First-principles data

compound & case & method & remark & in-plane ε_min relative to the bulk lattice parameters, tensile positive [%] & larger in-plane principal strain ε1 (ε1 ≥ ε2) with respect to the bulk lattice, tensile positive [%] & energy gained by relaxing the in-plane lattice [meV per cation] \\
\hline
free-standing fluorite (Fm-3m) CeO2(100) slab with 6 cation layers & in-plane lattice constants optimized, areas taken before relaxation, unpassivated & r2SCAN+rVV10 & not checked against measurements & -3.58 & 3.51 & 45.7 \\